Computed values

Formula & Space group & System & Method & Remark & Result \\
\hline
the gas-phase ligand exchange Ti(CH3)Cl3 + Al(N(CH3)2)3 → Ti(N(CH3)2)(CH3)Cl2 + Al(N(CH3)2)2Cl & - & - & ωB97X-D3(BJ) & - & Ti-N distance (new bond in the first product) 1.83 Å; Ti-N Mayer bond order (new bond in the first product) 1.17; Hirshfeld charge on the Ti in the first product 0.47 e; Al-Cl distance (new bond in the second product) 2.10 Å; Al-Cl Mayer bond order (new bond in the second product) 1.13; Hirshfeld charge on the Al in the second product 0.57 e \\
the aqueous cleavage of the Sn-O bond of Sn(OH)3-OIn(OH)2(H2O) (a cluster model of an oxide of In, Ga, Zn or Sn, such as IGZO or ITO) by OH⁻ & - & 3 further explicit waters, etchant at 1 mol/L, hydrolysis & ωB97M-V/SMD//B3LYP-D4 & this method missed its lab check; the metal has fewer neighbors than in many solids, so may react far more easily than its film; the metal may hold too few waters; ωB97M-V's barriers on metals are below measured ones; forms with a further bridge, which can be much lower, were left out & gas-phase electronic part of the Gibbs energy barrier at 25 °C 5.8 kJ/mol; continuum solvation part of the Gibbs energy barrier at 25 °C 33.3 kJ/mol; zero-point part of the Gibbs energy barrier at 25 °C 6.2 kJ/mol; thermal enthalpy part of the Gibbs energy barrier at 25 °C -5.0 kJ/mol; entropic (-TΔS) part of the Gibbs energy barrier at 25 °C 10.4 kJ/mol \\
initially bare amorphous HfO2, then modified (added HF: 0.8 per nm²) & - & recoil ejection of HfF from the surface, kick along the outward normal to the group HfF as a whole, which has 5 Hf-O bonds to the surface and whose Hf lies 2.00 Å below the highest atom, 1.19 nm² cell at 0 K & HSE06 on r2SCAN geometries & not checked against measurements; a learned potential made the glass & frozen-atom removal energy (to take neutral HfF far away with every atom frozen) 19.32 eV \\
TiN(111)/Hf$_{0.5}$Zr$_{0.5}$O$_{2}$/TiN(111) heterostructure with an orthorhombic Hf$_{0.5}$Zr$_{0.5}$O$_{2}$ layer & - & Ti atom (bonded to 3 N at 2.07 to 2.13 Å, 1 O at 2.16 Å and 1 Hf at 3.43 Å; 2.0 Å from the defect's centre; in the electrode's outer plane that the polarization points away from) at an O vacancy (1.4 Å outside the electrode's outer plane that the polarization points away from) in a stack & r2SCAN & one small model of the interface; the stack's own moments are left out & Bader charge of Ti (ground state) 1.22 e \\
O$_{2}$* dissociation to 2 O* on Ir(211) + 1.6 hfac/nm² & - & 1.82 nm² cell, hfac: hexafluoroacetylacetonate & harmonic transition-state theory on r2SCAN+rVV10//rev-vdW-DF2 & the same calculation in rev-vdW-DF2 missed its lab check on clean surfaces' barriers & log10 of the forward rate constant in s⁻¹ (200 °C) 12.8; log10 of the forward rate constant in s⁻¹ (300 °C) 12.8; log10 of the forward rate constant in s⁻¹ (400 °C) 12.8; log10 of the backward rate constant in s⁻¹ (300 °C, per site at unit coverages) -5.5 \\
Ti$_{5}$Si$_{3}$ & P6$_{3}$/mcm & Rh dissolved, rich limits from the elemental reference phases or the onset of spontaneous vacancy formation, neglecting secondary compound phases & optB86b-vdW on r2SCAN geometries & the same calculation in r2SCAN missed its lab check & equilibrium activation energy of diffusion by Ti vacancies, from its most stable site (Ti-rich) 6.23 eV; equilibrium activation energy of diffusion by Ti vacancies, from its most stable site (Si-rich) 4.03 eV \\
transition state of the gas-phase ligand exchange AlH(CH3)2 + Si(CH3)3(N(CH3)2) → AlH(N(CH3)2)(CH3) + Si(CH3)4 & - & on the singlet potential energy surface & ωB97X-D3(BJ) & - & magnitude of the imaginary frequency 225 cm-1; Al-Si distance (additional bond between the two reactants) 2.79 Å; Al-Si Mayer bond order (additional bond between the two reactants) 0.12; total Hirshfeld charge on the first reactant's atoms -0.05 e \\
6-atom manganese cluster adsorbed on the α-cristobalite SiO$_{2}$(101) surface bearing 2.4 trimethylsiloxy and 2.4 OH groups per nm² & - & lowest total energy among the structures sampled, no cluster-surface reaction & HSE06+D3(BJ)//r2SCAN+rVV10 & the same calculation in r2SCAN+rVV10 missed its lab check; may include a change of the surface itself; an atom lies within the surface; rests on an intact structure that is metastable against reacting with the surface; its magnetic state differs between methods & binding energy per atom against free atoms (positive if bound) 1.01 eV; energy to split into adsorbed clusters of 4 and 2 atoms 1.76 eV \\